First-principles data

Ti2V2N [P4/mmm] was studied in r2SCAN (remark: doubtful: the cell and its end members may not have kept one structure), where its energy of mixing from Ti4N and V4N in the Pm-3m structure equals -22.21 meV/atom.